Crystal  Symmetry  Case  Functional  Result
CoSiTi  P-62m  biaxial ε_∥ = -3%, (0001) plane  DFT (PBE)  density of states within about 0.2 eV of the Fermi level 0.592 states/eV per atom
ordered Sn0.125Ge0.125Si0.75  R3m  -  DFT (PBE)  lattice constant a 7.997 Å; lattice constant c 9.766 Å; density 3.315 g/cm³; mean distance to the nearest neighbour 2.424 Å
SnSc2Se4  I-4m2  -  PET-MAD-S 1.6 (machine-learned potential)  elastic constant C44 21.57 GPa; Poisson's ratio (Hill average) 0.278; longitudinal speed of sound in a polycrystal 4.444 km/s; transverse speed of sound in a polycrystal 2.466 km/s; elastic Debye temperature 278.7 K
GeSiO4  P1  P1 order with 50% unlike pairs  HSE06@PBE  computed band gap 5.91 eV
copper silver sulfide  Cmcm  [100] axis strained uniaxially by -2.4%  DFT (PBEsol)  energy relative to the unstrained cell 2.166 meV/atom; uniaxial stress, positive in tension -1.568 GPa
Ag2Co9Cu  Pm  [100]–[010] shear strain: +4.5%  DFT (PBEsol)  density of states within about 0.4 eV of the Fermi level 0.967 states/eV per atom; spin polarisation near the Fermi level -61.05 %; largest spin moment on one atom 1.683 μB; energy relative to the unstrained cell 5.455 meV/atom; shear stress 3.277 GPa
YTi4Cu3O12  Im-3  +1.6% uniaxial strain along [111], other dimensions held  DFT (PBE)  net moment 0.10 μB per atom
In  Im-3m  -  DFT (PBEsol)  density of states within about 0.2 eV of the Fermi level 0.457 states/eV per atom; mean Fermi velocity 15.29 10⁵ m/s; elastic constant C11 41.70 GPa; elastic constant C12 44.31 GPa; elastic constant C44 11.06 GPa